second transition state in the aqueous cleavage of the Si-Sb bond of SiH2(OH)-SbH2 (a cluster model of antimony-doped silicon) by water, 3 further explicit waters, in pure water, direct path with no adduct; at this point: H transfer | B3LYP-D4/C-PCM | Si-Sb bond distance (bond to the leaving group) 4.531 Å | imag. freq. (abs. value) 1190 cm⁻¹